Calculations on Cu3NaS2 [P-3m1, #164] with PET-OMAD-S (machine-learned potential) (remark: without LO-TO splitting) yield a highest Γ-point phonon frequency of 435 cm-1. Calculations on PbSiS4 [I-4, #82] with PET-OMat-S (machine-learned potential) (remark: without LO-TO splitting) yield a highest Γ-point phonon frequency of 510 cm-1. With r²SCAN, we obtain for ordered Mg0.25Zn0.75Te [P-43m, #215] (-1.5% biaxial strain in the (110) plane) (remark: without LO-TO splitting) a highest Γ-point phonon frequency of 275 cm-1. Calculations on V2MoC2 [R-3m, #166] with PET-OMAD-S (machine-learned potential) (remark: without LO-TO splitting) yield a highest Γ-point phonon frequency of 672 cm-1. Calculations on Ru5TaSi4 [P4/mmm, #123] with SevenNet-0 (machine-learned potential) (remark: without LO-TO splitting) yield a highest Γ-point phonon frequency of 354 cm-1. Calculations on SrMg5As4 [P-3m1] with PBEsol (remark: without LO-TO splitting) yield a highest Γ-point phonon frequency of 281 cm-1. With LDA, we obtain for ordered Mg0.5Hg0.5Se [I-42d, #122] (+1% uniaxial strain along [001]) (remark: without LO-TO splitting) a highest Γ-point phonon frequency of 307 cm-1. With rVV10, we obtain for TiSnTaSe6 [P3m1] (-1% biaxial strain in the (10-10) plane) (remark: without LO-TO splitting) a highest Γ-point phonon frequency of 272 cm-1. Calculations on CuAuSn [F-43m] with r²SCAN (remark: without LO-TO splitting) yield a highest Γ-point phonon frequency of 186 cm-1. Calculations on PtTa [P4/nmm, #129] with PET-OMat-S (machine-learned potential) (remark: without LO-TO splitting) yield a highest Γ-point phonon frequency of 186 cm-1. With r²SCAN, we obtain for ZnSiO3 ilmenite (-1.5% uniaxial strain along [1-100]) (remark: without LO-TO splitting) a highest Γ-point phonon frequency of 806 cm-1. Calculations on Nb4TiTaSi4 [P4/m, #83] (+0.5% biaxial strain in the (001) plane) with HSE06 (remark: without LO-TO splitting) yield a highest Γ-point phonon frequency of 486 cm-1.